Calculated properties

Crystal; Symmetry; Case; Functional; Average lateral strain [%]
Al2PSb; P3m1; [11-20] axis strained uniaxially by +1.5%; DFT-r2SCAN; -0.351
rhombohedral barium bismuth oxide; -; [0001] axis strained uniaxially by +0.8%; DFT-r2SCAN; -0.221
SrAuCuSi2; I-4m2; +1.6% uniaxial strain along [001]; DFT-r2SCAN; -0.518
MgCd4S2Se3; R3m; -4.5% uniaxial strain along [0001]; DFT-r2SCAN; 1.414
BaSrCa2P2O; I4mm; -0.5% uniaxial strain along [001]; DFT-HSE06; 0.089
Nb2C (niobium hemicarbide); P-3m1; [0001] axis strained uniaxially by -2.4%; DFT-r2SCAN; 0.534
HfZrTa2Ge2; I4mm; [110] axis strained uniaxially by -1%; DFT-r2SCAN; 0.146
linzhiite (iron disilicide); -; [001] axis strained uniaxially by +1%; DFT-r2SCAN; -0.221
D022 VPt3; I4/mmm; +0.75% uniaxial strain along [110]; DFT-r2SCAN; -0.193
MgCdSe2; R3m; [0001] axis strained uniaxially by -3.6%; DFT-HSE06; 1.045
ZrCo2P2; P-3m1; [11-20] axis strained uniaxially by +3%; DFT-r2SCAN; -0.891
anatase hafnium dioxide; -; [001] axis strained uniaxially by -1%; DFT-r2SCAN; 0.294
Na2PbHgCl6; R3; [1-100] axis strained uniaxially by +1.5%; DFT-r2SCAN; -0.576
Ru5Ni; P-6m2; [1-100] axis strained uniaxially by +1.2%; DFT-r2SCAN; -0.297
Bi4As2Se3; P-3m1; [1-100] axis strained uniaxially by -1%; HSE06+D3; 0.303
kesterite copper zinc tin sulphide; -; [001] axis strained uniaxially by -4.5%; DFT-r2SCAN; 1.802
delafossite CuInO2; R-3m; +0.5% uniaxial strain along [0001]; DFT-r2SCAN; -0.202
Y2In; P63/mmc; [1-100] axis strained uniaxially by +2.4%; DFT-r2SCAN; -0.877
Co3Si; P63/mmc; [0001] axis strained uniaxially by -2.4%; DFT-r2SCAN; 0.608
InAl2N3; I-4m2; -1.5% uniaxial strain along [110]; DFT-r2SCAN; 0.549
InGa4P3As2; R3m; [11-20] axis strained uniaxially by +1.5%; DFT-HSE06; -0.342
TiSiC2; P-4m2; [110] axis strained uniaxially by -0.5%; DFT-r2SCAN; 0.202
AlB2-type yttrium disilicide; -; [1-100] axis strained uniaxially by +3.6%; DFT-r2SCAN; -1.865
SrAgSCl; P4/nmm; [001] axis strained uniaxially by -1.2%; DFT-r2SCAN; 0.402
Pt2CoAl3; P4/mmm; [110] axis strained uniaxially by -0.75%; DFT-r2SCAN; 0.280
CdZn3Se2Te2; R3m; +1.5% uniaxial strain along [11-20]; DFT-HSE06; -0.431
ZrAuAl; P63/mmc; -3% uniaxial strain along [11-20]; DFT-r2SCAN; 1.140
Sr2CN2F2; P-3m1; -0.5% uniaxial strain along [1-100]; DFT-HSE06; 0.143
beta-Sn; I41/amd; -3% uniaxial strain along [110]; DFT-r2SCAN; 0.843
CsIrTe2; R-3m; +2.25% uniaxial strain along [0001]; DFT-r2SCAN; -0.400
Si4C3Ge; I-42m; -0.5% uniaxial strain along [110]; DFT-HSE06; 0.087
Ta3In; P4/mmm; +2.4% uniaxial strain along [001]; DFT-r2SCAN; -0.720